DFT results

r2SCAN+rVV10 with HSE06 band edges gives an iron substitutional on cadmium in tetragonal Cd1 Hg1 Te2 in P-4m2, tetragonal a unpaired electrons (charge +1) of 5 and a unpaired electrons (charge 0) of 4.
r2SCAN+rVV10 with HSE06 band edges predicts that antisite sulfur on the selenium sublattice in monoclinic In2 S1 Se2 in C2/m, monoclinic (Wyckoff site 4i, x = 0.1, y = 0, z = 0.81) (remark: The perfect crystal gains by a distortion that a defect or a carrier set off in another calculation, so it is probably unstable at 0 K, and these numbers are for the undistorted form) has a unpaired electrons (charge +1) of 1 and a unpaired electrons (charge 0) of 0.00.
r2SCAN with HSE06 band edges gives an aluminum substitutional on indium in corundum-type indium(III) oxide in R-3c, rhombohedral a unpaired electrons (charge +1) of 1 and a unpaired electrons (charge 0) of 0.00.
r2SCAN+rVV10 with HSE06 band edges gives an antimony substitutional on tellurium in antifluorite potassium telluride a unpaired electrons (charge +1) of 2, a unpaired electrons (charge 0) of 1 and a unpaired electrons (charge -1) of 0.00.
r2SCAN with HSE06 band edges predicts that O vacancy in LaLuO3 in Pnma (site 4c at 0.45 0.25 0.62) (remark: further charges may be stable) has a unpaired electrons (charge +2) of 0.00, a unpaired electrons (charge +1) of 1, a unpaired electrons (charge 0) of 0.00 and a unpaired electrons (charge -2) of 2.
r2SCAN with HSE06 band edges gives antisite copper on the zinc sublattice in stannite copper zinc silicon sulfide in I-42m, tetragonal a unpaired electrons (charge 0) of 1 and a unpaired electrons (charge -1) of 0.00.
r2SCAN with HSE06 band edges gives a carbon substitutional on arsenic in orthorhombic As1 Cd1 Na1 in Pnma, orthorhombic a unpaired electrons (charge 0) of 1 and a unpaired electrons (charge -1) of 0.00.
r2SCAN with HSE06 band edges predicts that an iron substitutional on gallium in rhombohedral As4 Cd1 Ga4 S1 in R3m, rhombohedral (Wyckoff position 3a (0, 0, 0.6)) has a unpaired electrons (charge 0) of 5 and a unpaired electrons (charge -1) of 4.